Computed values

Within PET-OMat-S (machine-learned potential), rhombohedral IrCo4Ni2 (R3m) (ε_biax = -2% in the (0001) plane) is found to have a strain energy Es of 14.47 meV/atom and an average of the two in-plane principal stresses (tension taken as positive) of -10.34 GPa.
rhombohedral NiAg2Mn2O6 (R-3) was studied in DFT-PBEsol (remark: not the ground state; doubtful), where its electron effective mass equals 4.24 m0.